We ran r²SCAN+rVV10 on Ti3Co (Immm, No. 71) and found that its electronic density of states near the Fermi level (within about 0.2 eV) is 1.075 states/eV per atom and its ⟨vF⟩ is 2.569 10⁵ m/s. We ran MACE-MPA-0 (machine-learned potential) on Si3N (P6322) and found that its enthalpy of formation is 0.5 eV per atom.